r2SCAN+rVV10 gives an F atom (bonded to Cl, and to Hf of the surface) of intact adsorbed ClF3 on fluorinated monoclinic HfO2(001), with 7.6 bridging F per nm² (coverage 0.95 per nm²) (remark: one of several forms of this termination; the surface is metastable, as it has a lower form; at best metastable, as a reacted form is lower) a length of the F–Cl bond of 1.85 angstrom, a fluorine–hafnium bond distance to the surface of 2.24 angstrom and a z coordinate relative to the highest non-hydrogen atom of the slab without adsorbate of 1.0 angstrom.